DFT results

Calculations on a neutral Y vacancy in YScGa2N4 [P2/m] (32-atom cell, from the pure elements) with PET-OMat-S+D3(BJ) (machine-learned potential) yield a ΔEf of 7.84 eV.
With r²SCAN+D3(BJ), we obtain for a neutral aluminum vacancy (VAl) (next to 4 P) in In₃Al₃P₅Sb [Cm] (36-atom cell, μi = μi(pure element)) (remark: doubtful) a ΔEf of 5.00 eV.
With r2SCAN, we obtain for a neutral Au vacancy (site 2 of 3) in Au5Ag6Sn [Immm] (36-atom cell, from the pure elements) a ΔEf of 0.85 eV.
With PET-OMat-S (machine-learned potential), we obtain for a neutral nitrogen-on-carbon antisite (NC) in Mn₂RuC₆N₆ [P3̄1m] (30-atom cell, μi = μi(pure element)) a ΔEf of 0.07 eV.
Calculations on a neutral selenium vacancy (VSe) (next to 1 In and 3 Ti) in CuTi₄InSe₈ [I4̄m2] (28-atom cell, μi = μi(pure element)) with PBEsol yield a ΔEf of 2.16 eV.
With r2SCAN, we obtain for a neutral Be vacancy in CsBeBr3 [C2/m] (40-atom cell, from the pure elements) a ΔEf of 4.73 eV.
Calculations on a neutral copper vacancy (VCu) (site 1 of 2) in NbCu₂ [P6₃/mmc] (Cu-rich environment, 36 atoms per supercell) with PBEsol yield a ΔEf of 1.60 eV.
Calculations on a neutral barium vacancy (VBa) in BaPtIn₅ [P4/mmm] (28-atom cell, μi = μi(pure element)) with PBEsol yield a ΔEf of 2.28 eV.